Fe2CoPt (space group Cmmm, No. 65)
functional: PBEsol
E_form: -0.06 eV/atom

Na2Li2OTe (space group R3m)
functional: PBEsol
E_form: -1.02 eV/atom

Al4Sb3P (space group P-43m, No. 215)
functional: r²SCAN
remark: doubtful: it includes the strain energy of another functional's geometry
E_form: -0.33 eV/atom

In2MnSnTe4 (space group I-42m, No. 121)
functional: PET-OMat-S (machine-learned potential)
E_form: -0.17 eV/atom

PtO2 (space group Fm-3m)
functional: LDA
remark: doubtful: it includes the strain energy of another functional's geometry
E_form: -0.41 eV/atom
experimental value: PtO2 (phase not stated): formation enthalpy -133.3 kJ/mol

Cu2PbP2Cl2 (space group Fmm2, No. 42)
functional: LDA
remark: doubtful: it includes the strain energy of another functional's geometry
E_form: -0.27 eV/atom

SiTe3S (space group Cm, No. 8)
functional: LDA
E_form: 0.05 eV/atom

Cs2NaMnF6 (space group Fm-3m, No. 225)
functional: PBEsol
E_form: -2.71 eV/atom

Cs4GaPCl12 (space group R-3m)
functional: PBE
remark: doubtful: it includes the strain energy of another functional's geometry
E_form: -1.38 eV/atom

TiV3O8 (space group C2/m, No. 12)
functional: PBEsol
E_form: -2.58 eV/atom

Hf3Zr2C4N (space group R3m)
functional: PBEsol
E_form: -1.21 eV/atom

EuFe4Sn2 (space group Pnnm)
functional: PBE+U
E_form: 0.02 eV/atom